We ran AM05 on PbAl2TiO6 (I-42m) (at 10 GPa) and found that its mean electron mass is 1.37 electron masses.
We ran PBEsol on Mn4N (Pm-3m) (-2.4% biaxial strain in the (111) plane) and found that its density of states at the Fermi level is 0.962 states/eV per atom, its spin polarisation near the Fermi level is 62.20 %, its largest spin moment on one atom is 2.833 μB, its energy relative to the unstrained cell is 18.70 meV/atom and its mean in-plane stress, positive in tension is -13.13 GPa. Experimentally, unstrained Mn4N (ε, Pm-3m) has an ordered moment of 3.85 μB (for Mn, 77 K, corner site Mn I (0,0,0), neutron diffraction).
When Zr2VRu3Si3 (Amm2) (-3% uniaxial strain along [100]) is calculated with PBEsol, the longest distance from Zr to its first shell of neighbours is 2.968 Å and the mean transverse strain is 1.074 %.
We ran PBE on ZnLa4HgSe8 (I-4) (-1% biaxial strain in the (001) plane) and found that its computed smallest direct gap is 1.407 eV.